Calculated properties

r2SCAN run on CaNi₄O₈ (space group R3̄m), -1.5% uniaxial strain along [0001], other dimensions held finished: maximum atom-resolved spin moment = 1.685 μ_B, E(ε) − E(0) = 1.146 meV per atom, longitudinal stress in uniaxial tension (+) or compression (−) = -2.055 GPa